According to rev-vdW-DF2, N$_2$(ads) on Ni(111) has a change in zero-point vibrational energy (ZPVE) upon adsorption of 0.05 eV, a net Bader charge of the adsorbate of -0.19 e, a work-function difference between the surface with and without the adsorbate, one adsorbate per 0.85 nm² of -0.03 eV and a highest harmonic vibrational frequency of the adsorbate of 2171 cm-1.
At the rev-vdW-DF2 level, surface-bound MoBr$_3$ on silicon-terminated Mo$_3$Si(110) shows a change in zero-point vibrational energy (ZPVE) upon adsorption of 0.02 eV, a net Bader charge of the adsorbate of -0.78 e, a work-function difference between the surface with and without the adsorbate, one adsorbate per 1.35 nm² of 0.40 eV and a highest harmonic vibrational frequency of the adsorbate of 241 cm-1.
According to rev-vdW-DF2, surface-bound HCl on silicon-terminated CoSi$_2$(111) has a change in zero-point vibrational energy (ZPVE) upon adsorption of 0.02 eV, a net Bader charge of the adsorbate of -0.08 e, a work-function difference between the surface with and without the adsorbate, one adsorbate per 1.12 nm² of 0.40 eV and a highest harmonic vibrational frequency of the adsorbate of 2504 cm-1.
At the rev-vdW-DF2 level, cyclo[CH2CH2CH2CH2CH2CH2] adsorbed on Ru(10-15) shows a change in zero-point vibrational energy (ZPVE) upon adsorption of -0.06 eV, a net Bader charge of the adsorbate of -0.01 e, a work-function difference between the surface with and without the adsorbate, one adsorbate per 1.35 nm² of -0.53 eV and a highest harmonic vibrational frequency of the adsorbate of 2965 cm-1.